Calculated properties

NiBiLa2O6 (#123) / DFT (PBEsol) (remark: doubtful) / maximum spin magnetic moment on a single atom 0.327 μB
CrFe2CGe (#63) / DFT (PBE) / net magnetization 0.55 μB per atom
LuY2LaO6 (#156), +3% uniaxial strain along [0001] / SevenNet-0+D3(BJ) (machine-learned potential) / elastic strain energy 4.064 meV/atom / σ_uniaxial (tensile > 0) 3.124 GPa
La2SSe2 (#187) / DFT (PBEsol) / electron band mass 0.88 mₑ
CdGaInO4 (#160) / PET-OMat-S (machine-learned potential) / V/N 13.3 Å³ per atom
NaBr2F (P4/mmm) / WC / lowest Γ-point phonon frequency excluding acoustic modes (imaginary reported as negative) 60.66 cm⁻¹
Ga6P2AsSb3 (#6), -2.4% biaxial strain in the (001) plane, other dimensions held / DFT (PBEsol) / mean NN distance 2.427 Å / shortest P nearest-neighbour distance 2.349 Å / distance from P to its farthest first-shell neighbor 2.406 Å
PtMoS4 (#187) / r2SCAN meta-GGA (remark: doubtful: it includes the strain energy of another functional's geometry) / formation energy from the elements -0.35 eV per atom